Calculated properties

CsRuIr3As4 (Pma2) by r²SCAN -> calculated band gap 0.00 eV
Li2BeZnGa2As4 (P-4m2) by r2SCAN+rVV10 -> calculated band gap 1.08 eV
ScAlGe3O9 (P-1) by DD-r2SCANH with spin-orbit coupling -> calculated band gap 5.97 eV
CaMn(BO3)2 (R-3) by r2SCAN+rVV10 -> calculated band gap 2.76 eV
Mn3CoSi6 (P-4c2) by r²SCAN -> calculated band gap 0.00 eV
NbSeF9 (R3) by DD-RSH-CAM with spin-orbit coupling -> calculated band gap 10.23 eV
AgReN2 (P-6m2) by HSE -> calculated band gap 1.15 eV
Sr4Ga6O13 (I-43m) by GGA-PBEsol -> calculated band gap 2.76 eV
Cu3Be8Zn (R3m) by r²SCAN -> calculated band gap 0.00 eV
SrBiCuS3 (Cmcm) by HSE -> calculated band gap 2.35 eV
Cs2TeS2 (Cmc21) by r2SCAN+rVV10 -> calculated band gap 1.51 eV
GeS (Pmmn) by r2SCAN+rVV10 -> calculated band gap 0.59 eV; vs experiment: GeS (orthorhombic, Pnma): band gap = 1.74 eV (4.2 K)
CaY2Se4 (I-42d) by DD-RSH-CAM with spin-orbit coupling -> calculated band gap 2.62 eV
HfSb2S5 (R-3m) by HSE -> calculated band gap 0.84 eV
La16O23(O2) (P1) by HSE -> calculated band gap 4.87 eV
wurtzite BAs by HSE -> calculated band gap 1.77 eV; vs experiment: BAs (zincblende, F-43m): band gap = 1.82 eV